Calculated properties

Mg–As center in Al$_8$Ga$_{28}$N$_{36}$ / HSE06 with charge correction, and PBE+U band edges corrected to HSE06 / level above the valence edge: 1.413 eV / luminescence energy: 1.96 eV
Ba–O pair in the 250 nm Ga$_{17}$In$_{19}$N$_{36}$ layer doped at 1×10¹⁷ cm⁻³ / VASP (HSE06 on PBE+U geometries) / level above the valence edge: 0.6745 eV / open-circuit voltage: 1.03 V
Cd–O center in Ga$_{32}$In$_4$N$_{36}$ / VASP (HSE06 on PBE+U geometries) / level above the valence edge: 0.1431 eV / luminescence energy: 2.42 eV / radiative electron capture coefficient: 3.78 10⁻¹³ cm³/s
Ca impurity in Al$_{10}$Ga$_{26}$N$_{36}$ / VASP (HSE06 on PBE+U geometries) / level above the valence edge: 0.9343 eV / barrier to hole capture: 0.109 eV / log10 of the hole capture coefficient: -6.46 cm³/s / DLTS peak temperature: 416 K
C–Si center in Al$_{18}$Ga$_{18}$N$_{36}$ / HSE06 with charge correction, and PBE+U band edges corrected to HSE06 / level above the valence edge: 0.6360 eV
Sr–O in Al5Ga31N36 / HSE06 with charge correction, and PBE+U band edges corrected to HSE06 / level above the valence edge: 0.6640 eV / luminescence energy: 2.39 eV
Ba–O center in Ga$_{35}$In$_1$N$_{36}$ / HSE06 with charge correction, and PBE+U band edges corrected to HSE06 / level above the valence edge: 0.8621 eV / luminescence energy: 1.83 eV
Ca impurity in Al$_{14}$Ga$_{22}$N$_{36}$ / VASP (PBE+U) / level above the valence edge: 0.9355 eV / log10 of the hole capture coefficient: -6.39 cm³/s / DLTS peak temperature: 417 K / radiative electron capture coefficient: 0.178 10⁻¹³ cm³/s
calcium–phosphorus pair in a film of Al$_2$Ga$_{19}$In$_{15}$N$_{36}$ that is 8 nm thick / VASP (HSE06 on PBE+U geometries) / level above the valence edge: 0.8508 eV / barrier to electron capture: 0.269 eV / log10 of the SRH lifetime: -6.30 s / log10 of the internal quantum efficiency at 10 A/cm²: 1.87 %
Na–S center in GaN / VASP (PBE+U) / level above the valence edge: 1.308 eV / log10 of the hole capture coefficient: -9.96 cm³/s / DLTS peak temperature: 652 K / radiative electron capture coefficient: 0.149 10⁻¹³ cm³/s
Sb impurity in GaN / VASP (HSE06 on PBE+U geometries) / level above the valence edge: 1.189 eV / luminescence energy: 1.78 eV / radiative electron capture coefficient: 1.97 10⁻¹³ cm³/s
Ca in 4 nm of Ga18In18N36 / VASP (PBE+U) / level above the valence edge: 0.5029 eV / log10 of the SRH lifetime: -6.05 s / internal quantum efficiency at 1000 A/cm²: 36.1 %
Ca impurity in Al$_3$Ga$_{27}$In$_6$N$_{36}$ / VASP (PBE+U) / level above the valence edge: 0.5689 eV / log10 of the hole capture coefficient: -6.09 cm³/s / DLTS peak temperature: 255 K / luminescence energy: 1.61 eV
Zn–O center in Al$_9$Ga$_{27}$N$_{36}$ / VASP (PBE+U) / level above the valence edge: 0.07915 eV / barrier to hole capture: 0.0318 eV / log10 of the hole capture coefficient: -6.94 cm³/s / DLTS peak temperature: 43.9 K
Be impurity in Al$_{10}$Ga$_{20}$In$_6$N$_{36}$ / VASP (PBE+U) / level above the valence edge: 0.6237 eV / log10 of the hole capture coefficient: -4.51 cm³/s / DLTS peak temperature: 246 K / luminescence energy: 1.41 eV
Ba in 4 nm of Ga23In13N36 / VASP (HSE06 on PBE+U geometries) / level above the valence edge: 1.027 eV / barrier to electron capture: 0.112 eV / log10 of the SRH lifetime: -8.61 s / internal quantum efficiency at 1000 A/cm²: 24.7 %
Na–S center in Al$_{30}$In$_6$N$_{36}$ / VASP (PBE+U) / level above the valence edge: 1.445 eV / log10 of the hole capture coefficient: -10.1 cm³/s / DLTS peak temperature: 792 K / radiative electron capture coefficient: 0.0944 10⁻¹³ cm³/s
Ca impurity in Ga$_{30}$In$_6$N$_{36}$ / VASP (PBE) / level above the valence edge: 0.2318 eV / log10 of the hole capture coefficient: -5.64 cm³/s / DLTS peak temperature: 103 K / luminescence energy: 2.17 eV
Sr impurity in Al$_{24}$Ga$_{12}$N$_{36}$ / VASP (PBE) / level above the valence edge: 0.8873 eV / log10 of the hole capture coefficient: -7.56 cm³/s / DLTS peak temperature: 428 K / radiative electron capture coefficient: 0.172 10⁻¹³ cm³/s
C impurity in Al$_6$Ga$_{30}$N$_{36}$ / VASP (HSE06 on PBE+U geometries) / level above the valence edge: 1.084 eV / barrier to hole capture: 0.233 eV / log10 of the hole capture coefficient: -7.26 cm³/s / DLTS peak temperature: 494 K
Ba in Al3Ga33N36 / HSE06 with charge correction, and PBE+U band edges corrected to HSE06 / level above the valence edge: 1.369 eV
Ca center in 1e18 cm⁻³ doped Ga$_{21}$In$_{15}$N$_{36}$ of thickness 250 nm / VASP (PBE+U) / level above the valence edge: 0.4558 eV / log10 of the SRH lifetime: -5.96 s / open-circuit voltage: 1.51 V / log10 of the dark current: -26.3 A/cm²
Ba–S center in Al$_{12}$Ga$_{24}$N$_{36}$ / HSE06 with charge correction, and PBE+U band edges corrected to HSE06 / level above the valence edge: 1.344 eV / luminescence energy: 1.97 eV
Li–S center in Al$_6$Ga$_{30}$N$_{36}$ / VASP (PBE+U) / level above the valence edge: 1.120 eV / DLTS peak temperature: 491 K / luminescence energy: 1.97 eV / radiative electron capture coefficient: 0.240 10⁻¹³ cm³/s